[PET-OMAD-S (machine-learned potential)] Sc2Se2Te [Immm]: shear modulus (Hill average) = 30.41 GPa, Young's modulus (Hill average) = 73.46 GPa, Poisson's ratio (Hill average) = 0.208, longitudinal speed of sound in a polycrystal = 4.126 km/s, transverse speed of sound in a polycrystal = 2.506 km/s, elastic Debye temperature = 279.1 K
[PET-MAD-S 1.6 (machine-learned potential)] Pt3CaP [P4mm]: shear modulus (Hill average) = 60.41 GPa, Young's modulus (Hill average) = 159.2 GPa, elastic constant C11 = 207.0 GPa, elastic constant C12 = 95.05 GPa, elastic constant C13 = 114.9 GPa, elastic constant C33 = 264.7 GPa
[PBEsol] PtK2S2 [Cmc21]: shear modulus (Hill average) = 15.86 GPa, Young's modulus (Hill average) = 41.77 GPa, Poisson's ratio (Hill average) = 0.317, longitudinal speed of sound in a polycrystal = 3.583 km/s, transverse speed of sound in a polycrystal = 1.856 km/s
[SevenNet-0 (machine-learned potential)] SnMgPAs [Cc]: shear modulus (Hill average) = 17.37 GPa, Young's modulus (Hill average) = 46.56 GPa, Poisson's ratio (Hill average) = 0.340, longitudinal speed of sound in a polycrystal = 4.318 km/s, transverse speed of sound in a polycrystal = 2.126 km/s, elastic Debye temperature = 237.2 K